Calculated properties

| Crystal | Symmetry | Functional | Elastic Debye temperature [K] |
|---|---|---|---|
| TeSe5 | C2 | GGA-PBEsol | 209.3 |
| TiBiRu$_2$O$_6$ | R3, No. 146 | MACE-MPA-0 (machine-learned potential) | 251.1 |
| SnSi$_3$ | C2/m, No. 12 | r²SCAN | 443.3 |
| Rb$_2$NaAgTi$_2$O$_6$ | C2, No. 5 | MACE-MPA-0 (machine-learned potential) | 287.1 |
| Mg$_3$SbAs | Cmme, No. 67 | GGA-PBEsol | 297.1 |
| SnGe3Si8 | Cm | PET-OMat-S (machine-learned potential) | 441.2 |
| NaLiTaNbO$_6$ | R3, No. 146 | GGA-PBEsol | 500.9 |
| BaSrZrTiO6 | Pmmm | MACE-MPA-0 (machine-learned potential) | 554.0 |
| Lu3AlO6 | Cm | MACE-MPA-0 (machine-learned potential) | 343.1 |
| Co$_2$Ni$_2$GeSi$_3$ | Pm, No. 6 | PET-OMat-S (machine-learned potential) | 466.3 |
| ZnSiS$_3$ | Cc, No. 9 | GGA-PBEsol | 343.0 |
| B$_4$Sb$_3$As | P$\bar{4}$3m, No. 215 | LDA | 522.1 |